Computed values

## unsupported MgO(210) film (NaCl structure, Fm-3m, 16 cation layers), 2×1 cell, with 4 H2O taken up on each face per 39 Å² cell
r2SCAN+rVV10 results
remark: not checked against measurements
effective coordination number in cation layer 1 (counted from the surface, mean of both faces): 5.9
effective coordination number in cation layer 2 (counted from the surface, mean of both faces): 5.9
effective coordination number in cation layer 3 (counted from the surface, mean of both faces): 6.0
effective coordination number in cation layer 4 (counted from the surface, mean of both faces): 6.0
effective coordination number in cation layer 5 (counted from the surface, mean of both faces): 6.0
effective coordination number in cation layer 6 (counted from the surface, mean of both faces): 6.0

## monoclinic IGZO (InGaZnO₄) [P2/m, no. 10], silicon-for-gallium substitution, Ga and Zn ordered in rows, charge +1, Cs symmetry, local vibrational mode: the 2nd highest of 4
r2SCAN results
share of the mode's kinetic energy (on the defect's Si): 0.44
share of the mode's kinetic energy (on an O 1.66 Å from the defect's Si, the higher in share of 2 such): 0.25
share of the mode's kinetic energy (on an O 1.66 Å from the defect's Si, the lower in share of 2 such): 0.25

## Cu2O(100) with 5.6 bridging OH per nm² (a model of copper's native oxide), reaction O-H* + MoCp2H2 → O-MoH(C5H5)2* + H2 (MoCp2H2 = bis(cyclopentadienyl)dihydridomolybdenum), 1.43 nm² cell
HSE06-D3(BJ)//r2SCAN+rVV10 results
remark: r2SCAN+rVV10 missed its lab check on barriers; a higher saddle may lie on the way; an unconfirmed saddle
activation barrier (from the adsorbed state): 2.72 eV
transition-state energy (relative to the separated reactants): 1.54 eV

## AlCl₃ on AlN(0001), top Al atoms three-quarters OH-terminated and one-quarter H₂O-terminated, coverage 1.00 per nm², intact
r2SCAN+rVV10 results
remark: the slab has an unscreened polarization field; the surface is metastable, as it has a lower form; a bond of the surface opens
net Bader charge on the adsorbate: 0.17 e
vacuum level shift on adsorption: 1.86 eV

## SiO2 on Si0.75Ge0.25(001) strained to Si, Si vacancy (charge -2; 4.8 Å into the Si0.75Ge0.25 from the interface; nearest its centre are Ge at 1.8 Å, Si at 2.1 Å and Si at 2.1 Å) in a stack
PBEsol on HSE06 geometries results
remark: atoms' shifts narrowly missed their lab check; one small model of the interface; the alloy is an ordered stand-in
initial-state Ge 2p binding-energy shift caused by the defect (one atom 3.7 Å from the defect's centre, the lower in value of 2 sorts there): -0.68 eV
initial-state Ge 2p binding-energy shift caused by the defect (one atom 3.7 Å from the defect's centre, the higher in value of 2 sorts there): -0.52 eV
initial-state Si 2p binding-energy shift caused by the defect (one atom 3.7 Å from the defect's centre): -0.62 eV
initial-state Si 2p binding-energy shift caused by the defect (mean over 2 atoms 3.8 Å from the defect's centre, the lower in value of 2 sorts there): -0.64 eV
initial-state Si 2p binding-energy shift caused by the defect (one atom 3.8 Å from the defect's centre, the higher in value of 2 sorts there): -0.53 eV
initial-state Si 2p binding-energy shift caused by the defect (one atom 3.9 Å from the defect's centre): -0.66 eV

## the reaction Co(tmeda)* → Co(CH3N(CH2)CH2CH2N(CH3)CH3)* + H* on Al/Co-terminated CoAl(110), tmeda: tetramethylethylenediamine
r2SCAN+rVV10//rev-vdW-DF2 results
remark: this method puts whole depositions too far uphill; the energy of spin polarization is rev-vdW-DF2's; the slab's lower magnetic state isn't used
reaction energy (each species adsorbed separately): -0.21 eV

## NO on the Si-terminated (111) surface of C54-phase TiSi₂
detailed balance with unit sticking on RPBE//rev-vdW-DF2 results
remark: the same calculation in rev-vdW-DF2 missed its lab check on binding energies
log10 of the desorption rate constant in s⁻¹ (200 °C): -0.2
log10 of the desorption rate constant in s⁻¹ (300 °C): 2.8
log10 of the desorption rate constant in s⁻¹ (400 °C): 4.9

## gallium nitride (GaN), sodium-for-gallium substitution, net spin 3 μB at charge +1 and 2 μB at charge 0
HSE06 results
remark: the spin is unsure; such energies were too low in their lab check
vertical emission energy if radiative (electron capture at charge +1): 2.34 eV
vertical photoionization energy (electron release from charge 0): 3.19 eV
vertical photoionization energy (hole release from charge +1): 0.88 eV

## CuAu-type In₀.₅Ga₀.₅As, carbon-for-arsenic substitution neighboring a carbon-for-arsenic substitution, In and Ga in alternate (001) planes (the real alloy is mostly random), charge +2
r2SCAN results
remark: such values missed their lab check; one k-point can split like atoms by about 0.3 eV
initial-state As 3d binding-energy shift from the perfect crystal (one atom 5.1 Å from the defect's centre): 0.23 eV
initial-state As 3d binding-energy shift from the perfect crystal (one atom 5.4 Å from the defect's centre): 0.28 eV

## pristine ruthenium (0001) substrate, intact adsorbed MeNH2, coverage 0.99 per nm²
r2SCAN on r2SCAN+rVV10 geometries results
work function with the adsorbate: 4.10 eV

## amorphous In-Ga-Zn oxide (In:Ga:Zn = 1:3:6), Zn atom (neighbours O at 1.93, 1.97 and 2.00 Å; H at 1.67 Å; nearest metal Zn at 2.80 Å; 1.67 Å from the defect) at interstitial H (charge -1; as H on metal; nearest metals Zn at 1.7 Å, In at 1.9 Å, Zn at 2.8 Å, Zn at 2.9 Å and Zn at 3.2 Å)
r2SCAN ΔSCF results
remark: not checked against measurements; a learned potential made the glass; usually not the lowest form at this charge; without the cell's charged background, about 0.2 eV higher per unit of positive charge
core-level Zn 2p binding-energy shift (relative to its element's mean in the defect-free film): 0.16 eV

## decomposition of surface-bound Ni(CH₂CCH₂) to Ni* and CH₂CCH₂* on Si-terminated NiSi₂ (111)
rev-vdW-DF2 results
remark: this method puts whole depositions too far uphill
reaction energy (each species adsorbed separately): -0.34 eV

## β-Si₃N₄(0001) (NH₂: 6.0 nm⁻², NH: 6.0 nm⁻²), band of the rock of CH3 bonded to C (the 2nd highest in wavenumber of 3 such; 2 modes per cell) at the reacting site after the step N-H* + Hf(NEtMe)4 → N-Hf(NEtMe)3* + HNEtMe, 1.5 nm² cell
rev-vdW-DF2 results
remark: such values missed their lab check in r2SCAN+rVV10; the product may have lower forms
harmonic wavenumber (intensity-weighted mean): 866 cm-1

## protolytic ligand substitution of Zn(C₂H₅)₂(g) with (CH₃)₂NNH₂(g) that produces Zn(CH₃N(CH₃)NH)(C₂H₅)(g) and releases C₂H₆(g)
ωB97X-D3(BJ) results
Zn-N distance (new bond in the first product): 1.82 Å
Zn-N Mayer bond order (new bond in the first product): 0.97
Hirshfeld charge on the Zn in the first product: 0.51 e
H-C distance (new bond in the second product): 1.10 Å
H-C Mayer bond order (new bond in the second product): 0.98

## isolated Cl⁰–Ir⁰ atom pair, lowest electronic state found, relative to the separate atoms
scalar-relativistic r2SCAN results
remark: not checked against measurements; lacks spin-orbit coupling, which matters here
interaction energy (1.6 Å apart): 3.072 eV
interaction energy (1.8 Å apart): -1.873 eV
interaction energy (2 Å apart): -3.399 eV

## layered hexagonal (held flat) Al0.75Sc0.25N with La on 8.33% of the cation sites, clamped to the wurtzite phase's (0001) plane at -2% biaxial strain, one quasi-random Al32Sc12La4N48 cell
r2SCAN+rVV10 results
effective coordination number of N: 3.0
mean bond length of N: 1.855 Å

## Ni atom adsorbed on the mixed Ni–Si termination of MnP-type NiSi(010), ideal cut
r2SCAN + transition-state theory with r2SCAN vibrations results
remark: this method missed its lab check on pure metals' adatoms; its lowest form is Si vacancy plus Si on Ni's site plus 2 × Ni adatom; this ideal face wouldn't be stable in equilibrium
log10 of the defect's own diffusion coefficient in cm²/s at 300 °C (across [100]): -13.4

## cadmoselite (cadmium selenide), silver-for-cadmium substitution
HSE06 results
remark: a further charge may be stable
highest stable charge: 0.00 e
lowest stable charge: -1 e

## freestanding (101)-oriented HfO₂ thin film 8 cation layers thick, cut from the ferroelectric orthorhombic Pca2_1 phase, polar axis c, with 1 × (O replaced by 2 Cl) on each face per 36 Å² cell, faces named by its polarization as cut
LDA on r2SCAN+rVV10 geometries results
remark: not checked against measurements
energy of the crystal that it was cut from relative to the bulk monoclinic (P21/c) phase: 48.6 meV per cation

## ReO₂ + O channel of gas-phase ReO₃ dissociation
r2SCAN-D4//ωB97X-D3(BJ) results
remark: not checked against measurements
bond dissociation energy at 0 K: 6.81 eV

## zinc-blende Si₀.₅Ge₀.₅ [F4̄3m, no. 216], carbon interstitial defect, an ordered alloy, in its lowest form at each charge
DD-r2SCAN results
remark: not checked against measurements
transition level above valence band (0/-1): 0.75 eV
pressure coefficient of the transition level's height above the valence band (0/-1): -5 meV/GPa
pressure coefficient of the transition level's depth below the conduction band (0/-1): -11 meV/GPa

## amorphous In-Ga-Zn oxide (In:Ga:Zn = 1:2:1), Ga atom (bonded to 4 O; to 5 O without the defect; 2.07 Å from the defect) at an O vacancy holding two H (charge +2; as one H on metal and a hydroxyl; the missing O was bonded to 2 In, 1 Ga and 1 Zn; nearest metals Zn at 2.0 Å, Ga at 2.1 Å, In at 2.5 Å, In at 2.9 Å and Ga at 3.2 Å)
HSE06 on r2SCAN geometries results
remark: such values missed their lab check; a learned potential made the glass
quadrupole coupling C_Q of ⁷¹Ga: 14.1 MHz

## 4H-silicon carbide, hydrogen interstitial defect neighboring a nitrogen interstitial defect, net spin 1 μB at charge +1 and 0 μB at charge 0
DD-r2SCAN results
remark: such barriers missed their lab check, and real ones can be far lower
Marcus capture barrier (electron capture at charge +1): 2.48 eV
classical capture barrier from the configuration-coordinate curves (hole capture at charge 0): 0.04 eV
Marcus capture barrier (hole capture at charge 0): 0.03 eV

## O at the Rh Σ3 (112)[11̄0] symmetric tilt GB (fcc), substituting for Rh 0.2 Å from the boundary plane, one solute atom per 0.71 nm²
r2SCAN results
remark: this method missed its lab check; the solute relaxes over 1 Å off that site
segregation energy from an interstitial site in bulk Rh (negative if bound): -0.60 eV